formula, symmetry, case, method, remark, result
BeTl₂SiTe₄, "I4̄2m, no. 121", "(1 0 0) surface plane, 8.3 Å thick film", HSE06, -, mean distance to the nearest neighbour 2.694 Å; distance between the film's outermost nuclei 6.942 Å; shortest distance between two atoms 2.465 Å
CdZn₃S₄, "Pmn2₁, no. 31", "(0 1 0) surface plane, 13.4 Å thick film", r²SCAN, -, mean distance to the nearest neighbour 2.314 Å; distance between the film's outermost nuclei 12.83 Å; shortest distance between two atoms 2.173 Å
LaNi₂Ga, "P6₃/mmc, no. 194", "(101̄0) surface plane, 7.2 Å thick film", r²SCAN, -, mean distance to the nearest neighbour 2.471 Å; distance between the film's outermost nuclei 5.806 Å; shortest distance between two atoms 2.359 Å
Ti₃Ni₃GeSi₂, "P6̄2m, no. 189", "(101̄0) surface plane, 5.3 Å thick film", r²SCAN, -, mean distance to the nearest neighbour 2.404 Å; distance between the film's outermost nuclei 4.253 Å; shortest distance between two atoms 2.300 Å
Nb₅Pd₄As₄, "I4/m, no. 87", "(1 1 0) surface plane, 14.8 Å thick film", r²SCAN, -, mean distance to the nearest neighbour 2.511 Å; distance between the film's outermost nuclei 14.26 Å; shortest distance between two atoms 2.374 Å
Ti₂VMo₂, -, "(0001) film, approximately 14 Å thick, indexed in the ordered unit cell, with Sc on the outermost Ti sites", GGA-PBEsol, -, mean distance to the nearest neighbour 2.603 Å; height between the outermost atoms 12.78 Å; distance from a replaced site to the nearest atom of the rest of the film 2.782 Å
Y₆BiSe₅, "C2/m, no. 12", "(0 1 0) surface plane, 18.4 Å thick film", r²SCAN, -, mean distance to the nearest neighbour 2.855 Å; distance between the film's outermost nuclei 16.72 Å; shortest distance between two atoms 2.760 Å
Nb3PdS6, R-3, "(11-20) surface, 5.8 Å film", r²SCAN, -, mean distance to the nearest neighbour 2.407 Å; distance between the film's outermost nuclei 5.194 Å; shortest distance between two atoms 2.391 Å
antifluorite Mg2Ge, Fm-3m, "(110) surface, 11.2 Å film", r²SCAN, -, mean distance to the nearest neighbour 2.721 Å; distance between the film's outermost nuclei 9.123 Å; shortest distance between two atoms 2.683 Å
AgPbSeF, "P4/nmm, no. 129", "(1 0 1) surface plane, 11.2 Å thick film", HSE06, -, mean distance to the nearest neighbour 2.577 Å; distance between the film's outermost nuclei 10.98 Å; shortest distance between two atoms 2.310 Å
Ca₄Zn₃Sn, "R3̄m, no. 166", "(101̄0) surface plane, 4.5 Å thick film", r²SCAN, -, mean distance to the nearest neighbour 2.931 Å; distance between the film's outermost nuclei 3.505 Å; shortest distance between two atoms 2.609 Å
BaZnSn₂, "Cmcm, no. 63", "(0 0 1) surface plane, 9.5 Å thick film", r²SCAN, -, mean distance to the nearest neighbour 2.885 Å; distance between the film's outermost nuclei 7.543 Å; shortest distance between two atoms 2.629 Å
BaIn₄Sb₂, "C2/m, no. 12", "(0 1 0) surface plane, 12.7 Å thick film", GGA-PBEsol, -, mean distance to the nearest neighbour 2.990 Å; distance between the film's outermost nuclei 10.92 Å; shortest distance between two atoms 2.829 Å
Mg2Pd, I4/mcm, "(101) surface, 6.3 Å film", r²SCAN, -, mean distance to the nearest neighbour 2.638 Å; distance between the film's outermost nuclei 4.689 Å; shortest distance between two atoms 2.599 Å
InAlAsSb, "Pmn2₁, no. 31", "(1 1 0) surface plane, 3.7 Å thick film", HSE06, -, mean distance to the nearest neighbour 2.511 Å; distance between the film's outermost nuclei 2.082 Å; shortest distance between two atoms 2.412 Å
La₂FeAlO₆, "I4/m, no. 87", "(1 0 0) surface plane, 5.4 Å thick film", HSE06, not the ground state, mean distance to the nearest neighbour 1.952 Å; distance between the film's outermost nuclei 4.669 Å; shortest distance between two atoms 1.798 Å
CaMnIrGe₂, "I4̄m2, no. 119", "(1 0 0) surface plane, 8.0 Å thick film", r²SCAN, -, mean distance to the nearest neighbour 2.561 Å; distance between the film's outermost nuclei 6.604 Å; shortest distance between two atoms 2.400 Å
ZrPd₂Cu, "I4/mmm, no. 139", "(1 0 0) surface plane, 7.9 Å thick film", r²SCAN, -, mean distance to the nearest neighbour 2.739 Å; distance between the film's outermost nuclei 5.970 Å; shortest distance between two atoms 2.704 Å
A15 molybdenum, -, "(0 0 1) surface plane, 8.1 Å thick film", r²SCAN, -, mean distance to the nearest neighbour 2.490 Å; distance between the film's outermost nuclei 7.165 Å; shortest distance between two atoms 2.310 Å
Tl₂ZrBr₆, -, "(001) film, approximately 12 Å thick, indexed in the ordered unit cell, with Cl on the outermost Br sites", GGA-PBEsol, -, mean distance to the nearest neighbour 2.712 Å; height between the outermost atoms 9.725 Å; distance from a replaced site to the nearest atom of the rest of the film 2.384 Å
ScSbSe, "P4/nmm, no. 129", "(1 1 0) surface plane, 13.4 Å thick film", r²SCAN, -, mean distance to the nearest neighbour 2.748 Å; distance between the film's outermost nuclei 11.36 Å; shortest distance between two atoms 2.575 Å
diyttrium trisulfide, "Pnma, no. 62", "(0 1 0) surface plane, 7.7 Å thick film", HSE06, -, mean distance to the nearest neighbour 2.641 Å; distance between the film's outermost nuclei 7.778 Å; shortest distance between two atoms 2.586 Å
Tl₂Cu₂SnSe₄, "Fmm2, no. 42", "(1 1 0) surface plane, 8.0 Å thick film", HSE06, -, mean distance to the nearest neighbour 2.579 Å; distance between the film's outermost nuclei 7.096 Å; shortest distance between two atoms 2.367 Å
Cs₂RuO₂Cl₄, "I4/mmm, no. 139", "(1 0 0) surface plane, 3.6 Å thick film", HSE06, -, mean distance to the nearest neighbour 2.389 Å; distance between the film's outermost nuclei 3.397 Å; shortest distance between two atoms 1.694 Å